{"compound": "reaction Al(acac)Cl2* → Al(acac)Cl* + Cl* on Al-terminated Ni2Al3(10-11)", "system": "acac: acetylacetonate", "method": "rev-vdW-DF2", "remark": "this method puts whole depositions too far uphill", "reaction energy (each species adsorbed separately) [eV]": -0.27}
{"compound": "reaction CH₃OH* → CH₂OH* + H* on Ir(111) precovered with 1.9 hfac per nm²", "system": "1.61 nm² cell, hfac: hexafluoroacetylacetonate", "method": "r2SCAN+rVV10//rev-vdW-DF2", "remark": "not checked against measurements", "reaction energy (each species adsorbed separately) [eV]": 0.00}
{"compound": "the reaction MoOCl4* + SiI3* → MoOCl3* + SiClI3* on Si-terminated hexagonal MoSi2(10-11)", "method": "optB88-vdW//rev-vdW-DF2", "remark": "this method puts whole depositions too far uphill; the surface itself rearranges; an adsorbate has partly split", "reaction energy (each species adsorbed separately) [eV]": 0.39}
{"compound": "CFO* → CF* + O* on Ru(0001) precovered with 9.8 O/nm²", "system": "1.02 nm² cell", "method": "r2SCAN+rVV10//rev-vdW-DF2", "remark": "not checked against measurements", "reaction energy (each species adsorbed separately) [eV]": 0.09}
{"compound": "amorphous sp²-BN", "system": "reaction B-N + HBr → B-Br + H-N of one molecule with one B-N bond, at one 1.44 Å bond picked as typical, with the attacked B bonded to 3 N, and the leaving N to 3 B at angles of 110° and 119° to the bond", "method": "rev-vdW-DF2 on r2SCAN+rVV10 geometries", "remark": "the same calculation in r2SCAN+rVV10 missed its lab check on reaction energies; the glass is a bond-switching model", "reaction energy (from the free gas and the empty glass, negative if favourable) [eV]": 1.66}
{"compound": "cyclo[C(CH)CHCHCHCH]* + O* → cyclo[C(C)CHCHCHCH]* + OH* on Rh(100)", "method": "RPBE//rev-vdW-DF2", "remark": "not checked against measurements", "reaction energy (each species adsorbed separately) [eV]": -0.17}
{"compound": "reaction SiIOCH₃* → SiOCH₃* + I* on Si-terminated ZrSi₂(021) (axes c < a < b)", "method": "r2SCAN+rVV10//rev-vdW-DF2", "remark": "not checked against measurements", "reaction energy (each species adsorbed separately) [eV]": -0.97}
{"compound": "reaction AlH(N(CH3)2)* → AlH* + N(CH3)2* on Al-terminated D023-ZrAl3(110)", "method": "r2SCAN+rVV10//rev-vdW-DF2", "remark": "this method puts whole depositions too far uphill", "reaction energy (each species adsorbed separately) [eV]": -0.15}